With TPSS, we obtain for Ge7C [P3m1] an electronic density of states near the Fermi level (within about 0.4 eV) of 0.128 states/eV per atom.
Calculations on a neutral Al vacancy in fluorite-type Al2Cu [Fm-3m] (48-atom cell) with DFT-PBE (remark: doubtful) yield an electronic density of states near the Fermi level (within about 0.4 eV) of 0.344 states/eV per atom.
With PBE+D3, we obtain for In2Ga4As5N [Cm] an electronic density of states near the Fermi level (within about 0.4 eV) of 0.096 states/eV per atom.
With DFT-PBEsol, we obtain for Ta2NbN3 [P-62m] an electronic density of states near the Fermi level (within about 0.4 eV) of 0.111 states/eV per atom.
With DFT-PBEsol, we obtain for Si4CGe3 [Amm2] an electronic density of states near the Fermi level (within about 0.4 eV) of 0.152 states/eV per atom.
With DFT-PBEsol, we obtain for Ga_Si (12-fold site) in TaTi5C4Si2 [P3m1] (x_Ga = 25%) an electronic density of states near the Fermi level (within about 0.4 eV) of 0.306 states/eV per atom.
Calculations on TaNbC2 [C2/m] with DFT-r2SCAN yield an electronic density of states near the Fermi level (within about 0.4 eV) of 0.312 states/eV per atom.
With DFT-PBE, we obtain for RuPd [P4/mmm] an electronic density of states near the Fermi level (within about 0.4 eV) of 1.489 states/eV per atom, a modulus of rigidity (Hill average) of 111.9 GPa, a VRH Young's modulus of 290.0 GPa, an orientationally averaged unscreened plasma frequency of 7.667 eV, a free-carrier plasma energy in the ab plane of 7.585 eV and a Drude plasma frequency for light polarized along c of 7.828 eV.
Calculations on orthorhombic PtSi [Pnma] with DFT-PBEsol yield an electronic density of states near the Fermi level (within about 0.4 eV) of 0.237 states/eV per atom.
With TPSS, we obtain for Sn_Ti (next to 3 C and 3 N) in Ti3CN2 [P-3m1] (on 1 of 12 sublattice sites) an electronic density of states near the Fermi level (within about 0.4 eV) of 0.360 states/eV per atom.
With DFT (LDA), we obtain for MoVS3Se [P3m1] an electronic density of states near the Fermi level (within about 0.4 eV) of 0.398 states/eV per atom, a degree of spin polarisation around EF of -9.42 % and a largest single-site spin moment (m_max) of 0.375 Bohr magnetons.
With DFT-r2SCAN, we obtain for neutral V_Ta in TaSi3C4 [P3m1] (calculated in a cell of 32 atoms) (remark: doubtful) an electronic density of states near the Fermi level (within about 0.4 eV) of 0.147 states/eV per atom.
Calculations on HfMn5As4 [Cm] with DFT-PBE yield an electronic density of states near the Fermi level (within about 0.4 eV) of 0.696 states/eV per atom, a degree of spin polarisation around EF of -9.68 % and a largest single-site spin moment (m_max) of 3.092 Bohr magnetons.
With optB88-vdW, we obtain for Ga_Si in NiSiAs [F-43m] (on 1 of 8 sublattice sites) an electronic density of states near the Fermi level (within about 0.4 eV) of 0.501 states/eV per atom.
Calculations on Mg3Si2GeP6 [P31m] with PBE+D3(BJ) (remark: doubtful: the average over energy may be far from the value at the Fermi level itself, and can even change the other way) yield an electronic density of states near the Fermi level (within about 0.4 eV) of 0.205 states/eV per atom.
Calculations on a neutral Ti vacancy in ZrTiN2 [R-3m] (28-atom cell) with DFT-PBE yield an electronic density of states near the Fermi level (within about 0.4 eV) of 0.296 states/eV per atom.
With DFT-PBEsol, we obtain for a neutral Be-on-Ni antisite in BeFeNiSi [F-43m] (32-atom cell) an electronic density of states near the Fermi level (within about 0.4 eV) of 0.451 states/eV per atom, a degree of spin polarisation around EF of -0.89 %, a total spin moment ms of the cell of 0.830 Bohr magnetons and a largest single-site spin moment (m_max) of 0.429 Bohr magnetons.
With DFT-PBE, we obtain for Fe_Mo in TaMo [Cmmm] (x_Fe = 6.25%) an electronic density of states near the Fermi level (within about 0.4 eV) of 0.742 states/eV per atom, a degree of spin polarisation around EF of 2.81 %, a total spin moment ms of the cell of 0.384 Bohr magnetons and a largest single-site spin moment (m_max) of 0.855 Bohr magnetons.
With DFT-PBE, we obtain for SnPtSe4 [P-3m1] an electronic density of states near the Fermi level (within about 0.4 eV) of 0.204 states/eV per atom.
With DFT-PBEsol, we obtain for Sc substituting for Zr in HfZrMo4 [F-43m] (1 in 4) an electronic density of states near the Fermi level (within about 0.4 eV) of 0.624 states/eV per atom.
Calculations on Si_Al (site 3 of 4) in Ti2WAl9 [P4/mmm] (on 1 of 18 sublattice sites) with DFT-PBEsol yield an electronic density of states near the Fermi level (within about 0.4 eV) of 0.611 states/eV per atom.
With DFT-r2SCAN, we obtain for C_N (next to 3 Hf and 3 Zr) in HfZr3N4 [P-6m2] (on 1 of 16 sublattice sites) an electronic density of states near the Fermi level (within about 0.4 eV) of 0.252 states/eV per atom.
With PBE+D3(BJ), we obtain for Cl_S in PtSSe [P-3m1] (on 1 of 8 sublattice sites) an electronic density of states near the Fermi level (within about 0.4 eV) of 0.271 states/eV per atom.
With LDA (VWN), we obtain for neutral V_Hf (next to 6 N) in Hf4CN3 [Pm-3m] (calculated in a cell of 32 atoms) an electronic density of states near the Fermi level (within about 0.4 eV) of 0.226 states/eV per atom.
Calculations on CsAgF3 perovskite [I4/mcm] with DFT-PBE yield an electronic density of states near the Fermi level (within about 0.4 eV) of 0.253 states/eV per atom.
Calculations on Ni6CuAg2In3 [P-6m2] with DFT-PBEsol yield an electronic density of states near the Fermi level (within about 0.4 eV) of 0.731 states/eV per atom and an enthalpy of mixing ΔH_mix from the P-6m2 end members Ni2AgIn and Ni2CuIn of -2.869 meV/atom.
With DFT-PBEsol, we obtain for a neutral P vacancy in Au2PbP2 [Cmcm] (30-atom cell) an electronic density of states near the Fermi level (within about 0.4 eV) of 0.308 states/eV per atom.
Calculations on Pt2GeSi [Pmc21] with r²SCAN+SOC yield an electronic density of states near the Fermi level (within about 0.4 eV) of 0.241 states/eV per atom.
With DFT-r2SCAN, we obtain for ZrWAlC [P-6m2] an electronic density of states near the Fermi level (within about 0.4 eV) of 0.497 states/eV per atom.
With DFT-PBE, we obtain for neutral C_i in WN [P63mc] (calculated in a cell of 36 atoms) an electronic density of states near the Fermi level (within about 0.4 eV) of 0.530 states/eV per atom.
Calculations on Lu_La in LaBC [I4mm] (on 1 of 8 sublattice sites) with DFT-PBEsol yield an electronic density of states near the Fermi level (within about 0.4 eV) of 0.341 states/eV per atom.
Calculations on Ti substituting for Sc in LiSc2Pt [Fm-3m] (1 in 16) with DFT-PBEsol yield an electronic density of states near the Fermi level (within about 0.4 eV) of 0.693 states/eV per atom.